Simulation summary

Formula; Space group; Case; Theory; Remark; Result
orthorhombic BaP10; Cmc2_1; Se_P, at (0, 0.19, 0.58), Wyckoff 4a; HSE06 hybrid DFT; further charges may be stable; "(−1/+1) transition level above the valence band 1.33 eV; (−1/+1) transition level below the conduction band 0.61 eV"
monoclinic ReFr4N3; C2/c; V_N, Wyckoff 4e, x = 0, y = 0.85, z = 0.25; HSE06 hybrid DFT; The perfect crystal gains by a distortion that a defect or a carrier set off in another calculation, so it is probably unstable at 0 K, and these numbers are for the undistorted form; "(0/+1) donor level above the valence band 1.65 eV; (0/+1) donor level below the conduction band 0.63 eV"
eulytite-type Bi4Ge3O12; -; O_i; r2SCAN with HSE06 band edges; further charges may be stable; "(0/+1) donor level above the valence band 0.81 eV; (0/+1) donor level below the conduction band 4.15 eV; (−2/0) transition level above the valence band 1.86 eV; (−2/0) transition level below the conduction band 3.10 eV"
anti-bixbyite Mg3P2; -; N_P, at (0, 0, 0), Wyckoff 8a; r2SCAN with HSE06 band edges; -; "(0/+1) donor level above the valence band 0.06 eV; (0/+1) donor level below the conduction band 2.18 eV"